PBE predicts that a (010)-oriented Al4 Ta1 Ti1 surface [Amm2, orthorhombic] (5.9 Å film) has a DOS within ~0.2 eV of E$_F$ of 0.723 states/eV per atom.
HSE06@PBE predicts that a (110)-oriented ordered PbS$_{0.8}$Te$_{0.2}$ surface [I4/m, tetragonal] (13.4 Å film) has a calculated band gap E$_g$ of 1.28 eV.
PET-OMat-S (machine-learned potential) predicts that Ga substituting for Al in ScAlO3 [R3c] (1 in 8) has a ΔE$_{sub}$ of 3.13 eV.
PBEsol predicts that a (110)-oriented zincblende titanium carbide surface (10.0 Å film) has a conduction band minimum below the vacuum level of 3.40 eV.
HSE06@PBE gives a (010)-oriented ordered In$_{0.25}$Al$_{0.75}$As surface [Cm, monoclinic] (10.2 Å film) a conduction band minimum below the vacuum level of 4.17 eV.
HSE06@PBE gives a 2D sheet of SbPO$_4$ (antimony phosphate) [P2$_1$/m, monoclinic] (1 layer) a conduction band minimum below the vacuum level of 1.70 eV.
PBE+D3(BJ) predicts that a neutral P vacancy (site 2 of 3) in Ga2NP [P3m1] (36-atom cell, from the pure elements) (remark: doubtful: it includes the strain energy of another functional's geometry) has a defect formation energy of 1.68 eV.
PBE predicts that a neutral Pd vacancy in B2 MnPd [Pm-3m] (32-atom cell, Pd-rich) has a defect formation energy of 1.69 eV.
PBE predicts that ordered Na$_{0.75}$Li$_{0.25}$F [Pm-3m, cubic] (remark: doubtful: the cell and its end members may not have kept one structure) has a mixing enthalpy with respect to Fm-3m LiF and Fm-3m NaF of 46.10 meV/atom.
PBE+D3(BJ) gives a (100)-oriented O2 S1 Zn3 surface [Imm2, orthorhombic] (3.5 Å film) a conduction band minimum below the vacuum level of 3.61 eV.
r2SCAN+D3(BJ) predicts that As1 Ga1 In1 N1 [R3m, rhombohedral] (remark: doubtful) has a mean magnitude of the group velocity on the Fermi surface of 3.595 10⁵ m/s.
HSE06+D3(BJ) predicts that a (11-20)-oriented As2 In3 P1 surface [P3m1, trigonal] (8.6 Å film) has a conduction band minimum below the vacuum level of 3.86 eV.